Computed values

We ran rMS-RPBEl on tetragonal perovskite HfSrO₃ (biaxially strained by +3% in the (001) plane) and found that its average volume per atom is 15 Å³ per atom.

When tetragonal Zn₂AuMg (P4/mmm) is calculated with SevenNet-0 (machine-learned potential), the average volume per atom is 16 Å³ per atom.

When tetragonal Al₂CuMo (P4/mmm) is calculated with OFR2, the average volume per atom is 14 Å³ per atom.

We ran r²SCAN+SOC on TaNbCo4Al6 (I4/mmm) (-1% biaxial strain in the (100) plane) and found that its average volume per atom is 13 Å³ per atom.

We ran hybrid DFT (HSE06) on orthorhombic Pb₂Hf₂CGe₃ (Pmm2) and found that its average volume per atom is 26 Å³ per atom.

When orthorhombic Li₅NI₂ (Immm) is calculated with PET-OMAD-S (machine-learned potential), the average volume per atom is 20 Å³ per atom.

We ran DFT (LDA) on trigonal AlInP₂ (P3m1) (biaxially strained by +3% in the (0001) plane) and found that its average volume per atom is 23 Å³ per atom.

When hexagonal HfTe (P6₃mc) is calculated with SCAN, the average volume per atom is 27 Å³ per atom.

We ran OFR2 on cubic In₅Mg₃Pd₄ (P-43m) and found that its average volume per atom is 21 Å³ per atom.

When CdZn3Te2Se2 (Amm2) is calculated with DFT (LDA), the average volume per atom is 26 Å³ per atom.

When orthorhombic AlFeRe₂ (Pmmm) is calculated with SevenNet-0 (machine-learned potential), the average volume per atom is 14 Å³ per atom.

We ran PET-OMAD-S (machine-learned potential) on rhombohedral Sn₄Cu₂In (R-3m) and found that its average volume per atom is 22 Å³ per atom.